Computed values

decomposition of MoCl₅* to MoCl₄* + Cl* over silicon-terminated Mo₃Si(110) with preadsorbed molybdenum (17.7 atoms/nm²), surface cell area 1.35 nm² | rev-vdW-DF2 (remark: this method missed its lab check on clean surfaces' barriers; a reactant or product has no intact minimum; the clean surface's value is doubtful; further bonds break past the saddle) | energy of the transition state less that on the clean surface, both relative to the gas: -4.53 eV
trimethylsilylated α-cristobalite SiO₂(101), with 2.4 OSiMe3 and 2.4 OH per nm², reaction O-H* + InMe3 → O-InMe2* + CH4 (first ligand exchange), 1.63 nm² supercell | transition-state theory on r²SCAN+rVV10 (remark: this method missed its lab check on barriers) | log10 of the rate of crossing the barrier in s⁻¹ (from the gas at 1 Torr, per free site, 100 °C): -0.5 | log10 of the rate of crossing the barrier in s⁻¹ (from the gas at 1 Torr, per free site, 200 °C): -0.6 | log10 of the rate of crossing the barrier in s⁻¹ (from the gas at 1 Torr, per free site, 300 °C): -0.6 | log10 of the rate of crossing the barrier in s⁻¹ (from the gas at 1 Torr, per free site, 400 °C): -0.6 | log10 of the rate constant of crossing the barrier in s⁻¹ (from the adsorbed state, 100 °C): 4.2 | log10 of the rate constant of crossing the barrier in s⁻¹ (from the adsorbed state, 200 °C): 6.0
alpha-Al2O3 in R-3c, Ta on Al's site, charge -1, spin 3/2, about C3 symmetry, nucleus: Al with 6 O at 1.79 to 2.01 Å, 3.24 Å from the atom with the most spin, mean of 3 alike | PBEsol on HSE06 geometries | quadrupole coupling eQVzz/h of ²⁷Al: -4.94 MHz | net spin on the atom (in its Voronoi cell): 0.010 electrons
tungsten at the coincidence interface joining the (111) face of copper to the tantalum-terminated (0001) face of trigonal Ta₂N, 0.72 nm² of interface per solute atom, surface cell ratio 13:9, relative rotation 13.9°, residual Ta₂N strain -1.2% / -1.2% | PBEsol (remark: not checked against measurements; an idealized interface, with no sites tried inside the Ta2N) | segregation energy from a substitutional site in bulk Cu (negative if bound) (most stable site): -0.98 eV
O vacancy–N complex in the interface region of SiO₂ on Si(001), model no. 3, distance from interface 1 into the amorphous SiO₂: 0.4 Å | TASK (remark: one site in one model; shallow levels aren't counted; the defect moves or rebonds away from this site; its rebonding leaves an atom further out short of a bond) | stable charge with the Fermi level at the VBM of Si: 1 e | stable charge with the Fermi level at the CBM of Si: 0.00 e
AlAs (F-43m) with Ge on 6.25% of the As sites (1.4×10²¹ cm⁻³), periodic array of neutral dopants, at the undoped r2SCAN lattice, no spin-orbit coupling | TASK on r²SCAN geometries (remark: not checked against measurements) | theoretical band gap of the undoped host: 2.451 eV
hexagonal La₂O₃ in P3̄m1, Al_{La}–V_{O}, charge -1, spin 1/2, on the O site with 4 La at a mean 2.39 Å, about Cs symmetry, nucleus: La with 7 O at 2.36 to 2.83 Å, 3.79 Å from the atom with the most spin, mean of 2 alike | HSE06 | net spin on the atom (in its Voronoi cell): 0.026 electrons | net p spin on the atom (in its PAW sphere): 0.001 electrons | net d spin on the atom (in its PAW sphere): 0.009 electrons | net f spin on the atom (in its PAW sphere): 0.004 electrons
W in Im3̄m, freestanding 1.12 nm (110) film, 5 layers of atoms, upper face decorated with ordered fluorine adatoms (7 nm⁻²), J ∥ [11̄1̄], T = 300 K | RPBE on rescaled r²SCAN geometries (remark: not checked against measurements) | ballistic conductance per width (Fermi level shifted by -0.2 eV): 13.3 G₀/nm | ballistic conductance per width (Fermi level shifted by -0.1 eV): 13.1 G₀/nm | ballistic conductance per width (Fermi level shifted by +0.1 eV): 14.5 G₀/nm | ballistic conductance per width (Fermi level shifted by +0.2 eV): 15.3 G₀/nm
ZnInGaO₄ in R3m, Ta_{In} defect, ordered approximant, net defect charge +2 e, 1×10²⁶ defects/m³, e-ph scattering omitted | PBEsol (partly with r²SCAN force constants) + T-matrix and Boltzmann transport (remark: the same calculation in r2SCAN missed its lab check on dopants that give free carriers; the defect's scattering is probably a little low; the real, disordered material conducts heat much less well) | mean phonon-defect scattering rate (1.5 THz): 6.1 ns⁻¹
interstitial Zr in a-SiCN:H with 39 at.% H, charge state +1, EF at midgap, averaged over the lowest-energy site of each cell | r²SCAN (remark: not checked against measurements; the glass is a bond-switching model) | solution energy (against bulk Zr): 0.86 eV | solution energy (against a free Zr atom): -4.81 eV
H2O, assisted by H₃PO₄, cleaving the Si-Si bond of SiF₂-Si in water on an edge of a ten-atom silicon cluster capped with H modelling a (100) surface, associative attack at 1 molar etchant, with 3 more water molecules included explicitly | B3LYP-D4/C-PCM (remark: this method missed its lab check) | Gibbs energy rise at 25 °C (between the two points that set ωB97M-V's barrier): 107.1 kJ/mol
a-In-Ga-O (cation ratio In:Ga = 1:5), Ga atom (bonded to 4 O; to 5 O without the defect; 2.47 Å from the defect) at an O vacancy holding one H (charge +1; as H on metal; the missing O was bonded to 4 Ga; nearest metals Ga at 1.9 Å, Ga at 2.1 Å, Ga at 2.5 Å, Ga at 2.7 Å and Ga at 3.0 Å) | HSE06 on r²SCAN geometries (remark: such values missed their lab check; a learned potential made the glass; the structure isn't a minimum in HSE06; includes a lasting rearrangement of the glass) | quadrupole coupling C_Q of ⁷¹Ga: 11.9 MHz
Ni3Si in Pm-3m, interstitial Ar, most stable site, Ar takes a site of Si and pushes that atom out, Ar next to 11 Ni and 1 Si, one Si atom moved from its own site to a site of Ni, host Ni displaced off the lattice sites, Ar taken from Ar gas | r²SCAN (remark: not checked against measurements; the lowest interstitial has a host atom off its site, which may take a high barrier to reach; in the undisturbed crystal it would dissolve less, bind to vacancies more strongly and perhaps move faster; the small cell strains the interstitial, raising its energy) | solution energy (without zero-point energy): 11.83 eV | solution energy (with zero-point energy): 11.87 eV
rutile SnO2 in P42/mnm, Cd on Sn's site, charge +1, spin 3/2, about C1 symmetry, nucleus: Sn with 6 O at 2.06 to 2.07 Å, 3.92 Å from the atom with the most spin, mean of 2 alike | PBEsol on HSE06 geometries (remark: another electronic state than HSE06's) | net spin on the atom (in its Voronoi cell): -0.001 electrons
polar orthorhombic (Pca21) HfO2 with Gd on 12.5% of the cation sites and compensating vacancies on 3.12% of the O sites, (111) film at +2% biaxial strain, one quasi-random Hf28Gd4O62 cell, uniform polarization reversal with oxygen crossing the cation planes, through Pbcm | r²SCAN+rVV10 (remark: 4f levels left out) | volume per cation site (at the transition state): 34.25 Å³ | theoretical band gap (at the transition state): 3.9 eV
CH₃CH(CH₃)CH₃* → CH₃C(CH₃)CH₃* + H* on Al/Ru-terminated RuAl(110) | rev-vdW-DF2 (remark: not checked against measurements) | reaction energy (each species adsorbed separately): 0.21 eV